At the PW91 level, PdCoPt3Ni3 (space group Pmm2) shows a N(E) within ~0.2 eV of E_F of 1.373 states/eV per atom, a spin polarization near the Fermi level of -59.34 % and a maximum spin magnetic moment on a single atom of 1.987 μB.
According to optB88-vdW, LaYTe6 (space group Amm2) (remark: doubtful) has a N(E) within ~0.2 eV of E_F of 0.244 states/eV per atom.
According to DFT-PBEsol, KGeAsF2 (space group P-6m2) (at 1.5 gigapascals) has a N(E) within ~0.2 eV of E_F of 0.359 states/eV per atom.
According to optB88-vdW, TaGeSi (space group Fdd2) has a N(E) within ~0.2 eV of E_F of 0.295 states/eV per atom.
At the DFT-PBEsol level, CaCu5 (space group P6/mmm) shows a N(E) within ~0.2 eV of E_F of 0.428 states/eV per atom.
At the DFT-PBEsol level, FeCo2Ni (space group P4/mmm) shows a N(E) within ~0.2 eV of E_F of 0.968 states/eV per atom, a ⟨v_F⟩ of 3.041 10⁵ m/s, a spin polarization near the Fermi level of -40.43 % and a maximum spin magnetic moment on a single atom of 2.531 μB.
According to DFT-PBE, Zr2AlN (space group P63/mmc) (+0.8% biaxial strain in the (0001) plane) has a N(E) within ~0.2 eV of E_F of 0.383 states/eV per atom, an elastic strain energy of 1.781 meV atom⁻¹ and an average in-plane stress (tensile positive) of 2.168 GPa.
At the LAK level, Pd3Cu3Sb2 (space group Pmm2) shows a N(E) within ~0.2 eV of E_F of 0.370 states/eV per atom.
At the DFT (LDA) level, fcc Ti shows a N(E) within ~0.2 eV of E_F of 1.582 states/eV per atom and a ⟨v_F⟩ of 3.785 10⁵ m/s.
According to DFT (LDA), NbW3 (space group P4/mmm) (+1.5% shear deformation between [100] and [001]) has a N(E) within ~0.2 eV of E_F of 0.378 states/eV per atom, a ⟨v_F⟩ of 8.264 10⁵ m/s, an elastic strain energy of 1.399 meV atom⁻¹ and a shear stress of 1.827 GPa.
According to PW91, Cd3SeTe2 (space group P-3m1) (at 4.5 GPa) has a N(E) within ~0.2 eV of E_F of 0.320 states/eV per atom.
Experimentally, Co2MnGa (Fm-3m) has an ordered moment of 3 μB (L21, for Mn). At the PW91 level, Heusler Co2MnGa (space group Fm-3m) shows a N(E) within ~0.2 eV of E_F of 0.582 states/eV per atom, a ⟨v_F⟩ of 1.936 10⁵ m/s, a spin polarization near the Fermi level of 69.81 % and a maximum spin magnetic moment on a single atom of 2.700 μB.
At the DFT-PBEsol level, Au3SbBi2 (space group P3m1) shows a N(E) within ~0.2 eV of E_F of 0.575 states/eV per atom.
According to DFT-PBEsol, HfTiN (space group Cmmm) (biaxially strained by -1.5% in the (001) plane) has a N(E) within ~0.2 eV of E_F of 0.452 states/eV per atom, an elastic strain energy of 9.443 meV atom⁻¹ and an average in-plane stress (tensile positive) of -7.315 GPa.
According to DFT-r2SCAN, PdNi3Si4 (space group Pm) ([001] axis strained uniaxially by +1.2%) has a N(E) within ~0.2 eV of E_F of 0.266 states/eV per atom, an elastic strain energy of 1.030 meV atom⁻¹ and a uniaxial stress (tension positive) of 2.057 GPa.
According to DFT-PBEsol, CoNi2Cu (space group P2/m) has a N(E) within ~0.2 eV of E_F of 1.322 states/eV per atom, a ⟨v_F⟩ of 2.349 10⁵ m/s, a spin polarization near the Fermi level of -71.95 %, a maximum spin magnetic moment on a single atom of 1.621 μB, a direction-averaged ω_p of 6.027 eV and a ρ × λ (directional average) of 5.859 10⁻¹⁶ Ω m².
At the DFT-PBE level, ReMn5Pt2 (space group P4/mmm) (+3% biaxial strain in the (001) plane) shows a N(E) within ~0.2 eV of E_F of 0.878 states/eV per atom, a spin polarization near the Fermi level of -29.91 % and a maximum spin magnetic moment on a single atom of 3.381 μB.
At the DFT-r2SCAN level, HAsTe3 (space group R-3) shows a N(E) within ~0.2 eV of E_F of 0.448 states/eV per atom.
At the DFT-r2SCAN level, TaSi3C2Ge2 (space group P3m1) shows a N(E) within ~0.2 eV of E_F of 0.341 states/eV per atom.
At the PBE+D3(BJ) level, AuAlI4 (space group R-3m) (at 2 gigapascals) shows a N(E) within ~0.2 eV of E_F of 0.727 states/eV per atom.
At the DFT-PBE level, ScCu2 (space group I4/mmm) shows a N(E) within ~0.2 eV of E_F of 0.399 states/eV per atom and a ⟨v_F⟩ of 4.961 10⁵ m/s.
At the DFT-PBE level, TaNb2WC4 (space group Pmm2) shows a N(E) within ~0.2 eV of E_F of 0.629 states/eV per atom.
At the DFT (LDA) level, PtSiCSn (space group P3m1) (at 9 gigapascals) shows a N(E) within ~0.2 eV of E_F of 0.304 states/eV per atom.
According to DFT (LDA), W3Al5 (space group P4/mmm) has a N(E) within ~0.2 eV of E_F of 0.617 states/eV per atom.
According to DFT (LDA), MoReTe4 (space group P-6m2) has a N(E) within ~0.2 eV of E_F of 0.671 states/eV per atom and a maximum spin magnetic moment on a single atom of 0.035 μB.
At the PW91 level, a freestanding sheet of WAsBr (-1% equibiaxial in-plane strain) shows a N(E) within ~0.2 eV of E_F of 0.214 states/eV per atom.
According to revPBE, cubic Laves phase NbCr2 ((111)-plane biaxial strain: +2%, cell clamped out of plane) has a N(E) within ~0.2 eV of E_F of 1.137 states/eV per atom.
According to DFT-PBE, TaPbSe2 (space group P-6m2) ([11-20] axis strained uniaxially by -3%) has a N(E) within ~0.2 eV of E_F of 0.403 states/eV per atom and a ⟨v_F⟩ of 5.123 10⁵ m/s.
According to DFT-PBEsol, Hf2Ti2VN5 (space group I4/mmm) (+2% biaxial strain in the (001) plane, other dimensions held) has a N(E) within ~0.2 eV of E_F of 0.518 states/eV per atom, an elastic strain energy of 17.42 meV atom⁻¹ and an average in-plane stress (tensile positive) of 13.24 GPa.
At the DFT-PBEsol level, B2 CoGa (space group Pm-3m) shows a N(E) within ~0.2 eV of E_F of 0.599 states/eV per atom and a ⟨v_F⟩ of 2.742 10⁵ m/s.
According to DFT-PBEsol, In2CO (space group P3m1) has a N(E) within ~0.2 eV of E_F of 0.191 states/eV per atom and a ⟨v_F⟩ of 4.296 10⁵ m/s.
At the DFT-PBEsol level, Ir4Cd (space group R-3m) (biaxially strained by -1.5% in the (0001) plane) shows a N(E) within ~0.2 eV of E_F of 0.889 states/eV per atom, an elastic strain energy of 14.43 meV atom⁻¹ and an average in-plane stress (tensile positive) of -10.63 GPa.